First-principles data

Calculations on low quartz (SiO<sub>2</sub>) (+1% (0001) biaxial strain) with PBEsol+D3(BJ)-ATM yield a static dielectric constant of 5. In the lab, unstrained SiO2 (quartz, P3121) shows a static permittivity of 4.6 (at 1 kHz).
With r2SCAN, we obtain for RbLaS2 (space group R-3m) ((10-10) biaxial strain, ε∥ = +2.4%, ε⊥ = 0) a static dielectric constant of 13.